Computed values

r²SCAN gives Li2Zn(CO3)2 (R-3) a conduction-band effective mass of 0.84 m_0.

r²SCAN predicts that γ-Ba₄Ta₂O₉ (P6₃/m) has a conduction-band effective mass of 1.00 m_0.

r²SCAN+rVV10 predicts that KAgUS3 (Cmcm) has a conduction-band effective mass of 2.80 m_0.

r²SCAN+U predicts that NaMnAsO₄ (Pnma) has a conduction-band effective mass of 0.44 m_0.